DFT results

When the complex formed by a substitutional Sr impurity at the Hf site and a Cu interstitial defect in baddeleyite-type hafnium oxide (charge 0, spin 1/2, about C1 symmetry, nucleus: O with 1 Cu at 1.93 Å and 3 Hf at 2.12 to 2.21 Å, 1.93 Å from the atom with the most spin) is calculated with DD-PBE0 on HSE06 geometries (remark: the sign means little, as η is near 1), the C<sub>Q</sub>(¹⁷O) is -3.19 MHz.
When a Ga atom (bonded to 4 Cl) of intact adsorbed Ga2Cl6 on α-cristobalite SiO2(101) with 4.9 single silanols per nm² (coverage 0.61 per nm²) is calculated with r²SCAN ΔSCF on r²SCAN+rVV10 geometries (remark: its lab check passed, but had no case like this; partly dissociated, with a bond stretched by over 18%; its calibration, in a metal, may not carry over), the binding energy E<sub>b</sub> of the gallium 2p3/2 level with respect to the vacuum level of the surface without adsorbates (calibrated to one measured line) is 1124.77 eV.
We ran r²SCAN ΔSCF on r²SCAN+rVV10 geometries on a surface O atom (bonded to 2 Al, and to B of the adsorbate; 0.2 Å above the adsorbate-free surface's top heavy atom; one of 2 alike) beside reacted BCl3 (split into BCl2 (on Al and O) and Cl (on Al)) on clean a-Al<sub>2</sub>O<sub>3</sub> slab (coverage = 0.90/nm2) (remark: its lab check passed, but had no case like this; one small patch, and a learned potential made the glass; other products may be lower) and found that its binding energy E<sub>b</sub> of the oxygen 1s level with respect to the vacuum level of the surface without adsorbates (calibrated to one measured line) is 538.09 eV, its O 1s BE shift from the substrate signal is 1.22 eV, its O 1s BE shift from the substrate line (initial-state part only) is 0.97 eV and its final-state relaxation term in BE(O 1s) − BE(substrate O 1s) is 0.25 eV.
We ran PBE0-D3(BJ)//ωB97X-D3(BJ) on the gas-phase dissociative ionization YCl<sub>3</sub>(thf) + e⁻ → YCl<sub>2</sub>(thf) + Cl⁺ + 2 e⁻ (thf: tetrahydrofuran) (remark: not checked against measurements) and found that its 0 K thermochemical limit for the reaction is 18.57 eV.
We ran harmonic transition-state theory on r²SCAN+rVV10//rev-vdW-DF2 on the reaction H2O* → OH* + H* on Ru(0001) precovered with 2.9 CH2CHCH2 per nm² (1.02 nm² cell) (remark: the same calculation in rev-vdW-DF2 missed its lab check on clean surfaces' barriers; any barrier to entering the layer is left out) and found that its log10 γ (reaction probability per gas-phase collision with the surface, no blocking by the layer, 300 °C) is -1.8.
When TiBr4 adsorbed on Al-terminated γ-TiAl(110) precovered with 3.7 CH3CH(CH2)CH3 per nm² (1.37 nm² surface supercell) is calculated with r²SCAN+rVV10//rev-vdW-DF2 (remark: the same calculation in rev-vdW-DF2 missed its lab check on clean surfaces; the surface itself rearranges; the energy of spin polarization is rev-vdW-DF2's; the program warned about an electronic state; an adsorbed state may be short-lived; may include a further rebuilding of the surface; the slab's lower magnetic state isn't used; it binds differently on the clean surface), the E<sub>ads</sub> − E<sub>ads</sub>(clean surface), positive if weaker is 2.13 eV.
We ran HSE06 on the complex formed by a substitutional Ga impurity at the Mg site and a substitutional Ga impurity at the Mg site in cubic magnesium oxide (space group #225) (charge -1, spin 1/2, about C2h symmetry, nucleus: O with 5 Mg at 2.07 to 2.14 Å and 1 Ga at 2.16 Å, 2.16 Å from the atom with the most spin, mean of 2 alike) (remark: this charge is never the stable one) and found that its ¹⁷O isotropic hyperfine coupling constant is -49.7 MHz, its uniaxial hyperfine constant b of the oxygen-17 nucleus (A∥ = a + 2b) is -6.14 MHz, its C<sub>Q</sub>(¹⁷O) is -1.27 MHz, its η is 0.22, its integrated spin magnetization in the atom's Voronoi volume is 0.040 electrons and its N<sub>s</sub>↑ − N<sub>s</sub>↓ in the atom's PAW sphere is 0.005 electrons.
We ran ωB97M-V/SMD//B3LYP-D4 on Si(OSiH<sub>3</sub>)(OH)<sub>2</sub>–OH + H2O (aqueous Si–O cleavage, SiO<sub>2</sub> cluster model) (pure water, 3 explicit water molecules added, via the associative pathway) (remark: this method missed its lab check; the change with temperature is unreliable) and found that its Gibbs free energy barrier at 80 °C (largest rise from the reactants or any preceding minimum) is 95.8 kJ/mol, its base-10 logarithm of the per-bond Eyring rate (s⁻¹) in neat water at 80 °C is -1.3, its Gibbs free energy barrier at 160 °C (largest rise from the reactants or any preceding minimum) is 111.9 kJ/mol and its base-10 logarithm of the per-bond Eyring rate (s⁻¹) in neat water at 160 °C is -0.5.
When the reaction CH3C(CH3)NH* → CH3C(CH3)N* + H* on Al-terminated NiAl(100) is calculated with rev-vdW-DF2, the TS N···H distance (bond cleavage) is 1.32 angstrom, the abs(ν<sub>imag</sub>) at the TS, rigid slab is 1161 1/cm, the Bader charge on the adsorbate in the transition state (net) is -1.14 e and the ZPE difference between transition state and initial state is -0.23 eV.
We ran HSE06 on r²SCAN geometries on an O atom (bonded to 4 Zn at 1.99 to 2.20 Å) in amorphous In-Zn-O with In:Zn = 1:5 (defect-free, melt-quenched sample 5) (remark: such values missed their lab check; a learned potential made the glass) and found that its ¹⁷O quadrupolar coupling constant C_Q is 2.73 MHz.
We ran rev-vdW-DF2 on r²SCAN+rVV10 geometries on the reaction Zr-O + HCl → Zr-Cl + H-O of one molecule with one Zr-O bond in Zr<sub>2</sub>Al<sub>2</sub>O<sub>7</sub> in non-crystalline form (single Zr–O bond (2.17 Å) chosen for low TS and product energies, attacked Zr with 7 O neighbours, leaving O with 1 Al and 2 Zr neighbours at angles of 99° and 138° to the bond) (remark: the same calculation in r2SCAN+rVV10 missed its lab check on reaction energies; a learned potential made the glass; other bonds change too; the search is unsure in glasses with a metal; the molecule falls apart with no barrier; the attacked bond doesn't fully break) and found that its energy of the product minus that of the free molecule plus the empty glass is 0.01 eV.
When diffusion of the pair of substitutional As and a vacancy on Si sites along the (011) twin boundary in C54 TiSi2 (with a the shortest axis and c the longest) is calculated with RPBE (remark: not checked against measurements), the [100] migration barrier is 1.31 eV, the [01-1] migration barrier is 1.22 eV, the minimum migration barrier over directions, relative to the bulk value is 0.52 eV and the migration barrier in the easiest direction minus the bulk's, plus the segregation energy is -0.05 eV.
We ran HSE06 on the complex formed by a substitutional Cd impurity at the Ga site and a substitutional Cd impurity at the Ga site in wurtzite gallium nitride (space group #186) (net spin moment: 3 μB for charge +1, 2 μB for charge 0) (remark: the spin is unsure; such values missed their lab check) and found that its ħΩ (charge +1, +1/0 configuration coordinate) is 29 meV, its structural relaxation energy of the q = 0 state from the atomic positions of the q = +1 state is 0.34 eV, its Huang-Rhys parameter for charge state 0, from the relaxed geometry of charge state +1 is 7.5, its ħΩ (charge 0, +1/0 configuration coordinate) is 33 meV and its full width at half maximum of the emission band at 0 K for electron capture at charge +1 is 0.32 eV.
We ran r2SCAN on a substitutional Co impurity at the O site in tetragonal iridium oxide (space group #136) (remark: not checked against measurements) and found that its solution energy of Co relative to bulk Co and O<sub>2</sub> is 4.55 eV.
When Ga substituting for As near the interface of Al<sub>2</sub>O<sub>3</sub> with As-terminated GaAs(001) (1.5 Å into the GaAs from interface 2, the lower As-terminated (001) face of GaAs against Al2O3, at a site bonded to 1 Al + 1 As + 2 Ga) is calculated with HSE06 (remark: one site in one model; includes a wider rearrangement of the stack; not converged with the cell's size; this method missed its lab check), the E<sub>t</sub> − E<sub>v</sub> (+2/0), GaAs is 0.35 eV, the E<sub>C</sub> − E<sub>t</sub> (+2/0, GaAs) is 0.90 eV, the +2/0 trap level above the valence band edge of amorphous Al<sub>2</sub>O<sub>3</sub> is 4.00 eV and the depth of the (+2/0) defect level below the conduction band edge of amorphous Al<sub>2</sub>O<sub>3</sub> is 1.44 eV.
We ran r2SCAN on an O atom (bonded to 4 In at 2.14 to 2.27 Å) in amorphous In-Zn oxide (In:Zn = 5:1) (defect-free, quenched sample 6) (remark: such values missed their lab check; a learned potential made the glass) and found that its ¹⁷O quadrupolar coupling constant C_Q is 0.91 MHz and its quadrupole asymmetry parameter η is 0.76.